Simulation summary

| Formula | System | Method | Principal ¹³C hyperfine coupling constant of smallest magnitude [MHz] | Intermediate-magnitude principal value of the ¹³C hyperfine tensor [MHz] | Principal ¹³C hyperfine coupling constant of largest magnitude [MHz] | Core-polarization contribution to the ¹³C isotropic hyperfine coupling constant [MHz] |
|---|---|---|---|---|---|---|
| 4H-silicon carbide | Mg-for-Si substitution next to a vacant C site (Mg<sub>Si</sub>–Va<sub>C</sub>), 4H polytype, charge +1, spin 1/2, on the hexagonal site of Si and the quasi-cubic site of C, about C1 symmetry, nucleus: C with 4 Si at 1.88 to 1.89 Å, 2.91 Å from the atom with the most spin, the highest in isotropic coupling's size of 3 such | HSE06 hybrid DFT | 7.03 | 7.26 | 25.1 | -6.40 |
| cubic diamond (carbon) | Cl substitutional (Cl<sub>C</sub>), charge -1, spin 1, about C2v symmetry, nucleus: C with 4 C at 1.53 to 1.56 Å, 2.56 Å from the atom with the most spin, mean of 4 alike | HSE06 hybrid DFT | 7.85 | 8.11 | 10.0 | -0.36 |